Computed values

bare Ru(0001) slab, surface Ru atom (bonded to 9 Ru, and to Cl of the adsorbate; level with the adsorbate-free surface's top heavy atom; one of 3 alike) beside reacted AlMe2Cl (split into CH3Al (on Ru), CH3 (on Ru) and Cl (on Ru)), coverage 0.99 per nm²
functional: r²SCAN ΔSCF on r²SCAN+rVV10 geometries
remark: its lab check passed, but had no case like this; other products may be lower
core-level Ru 3d5/2 binding energy (from the Fermi level, calibrated to one measured line): 279.75 eV
core-level Ru 3d5/2 binding-energy shift (relative to the substrate's own line): -0.25 eV
initial-state part of the Ru 3d5/2 shift (relative to the substrate's own line): -0.19 eV
final-state (screening) part of the Ru 3d5/2 shift (relative to the substrate's own line): -0.06 eV